[Meep, on r2SCAN] TiMoS3 (P21/m): wire-grid extinction ratio at 365 nm = 24.6 dB, wire-grid transmittance at 365 nm = 67 %
[r2SCAN] Y2Pt3Ge5 (Ibam): theoretical band gap = 0.0 eV